monoclinic GeSiCSn (#9), at 10 gigapascals / PET-MAD-S 1.6+D3(BJ) (machine-learned potential) (remark: without LO-TO splitting) / highest zone-center phonon 812 cm⁻¹
orthorhombic Pt4AgTiCu4 (#47), at 10 gigapascals / PET-OMat-S (machine-learned potential) (remark: without LO-TO splitting) / highest zone-center phonon 274 cm⁻¹
K2NiF4-type dicalcium silicate (#139), shear strain of +3% between the [001] and [100] directions / rigid-ion Morse (force field) (remark: without LO-TO splitting) / highest zone-center phonon 844 cm⁻¹
trigonal ZnIn2GeO6 (#164), constrained to the ZnGa2GeO6 lattice / r2SCAN+D3(BJ) (remark: without LO-TO splitting) / highest zone-center phonon 759 cm⁻¹
orthorhombic CdHgSTe (#25) / r²SCAN (remark: without LO-TO splitting) / highest zone-center phonon 236 cm⁻¹
A15 triniobium tin (#223), ε_[111] = +2%, uniaxial / r²SCAN (remark: without LO-TO splitting) / highest zone-center phonon 211 cm⁻¹
trigonal TiMoSSe3 (#156), +0.8% equibiaxial strain in (0001) / r2SCAN+D3(BJ) (remark: without LO-TO splitting) / highest zone-center phonon 384 cm⁻¹
Rb2ZrCl6 (R-3), +2.4% biaxial strain in the (11-20) plane / r2SCAN+D3(BJ) (remark: without LO-TO splitting) / highest zone-center phonon 329 cm⁻¹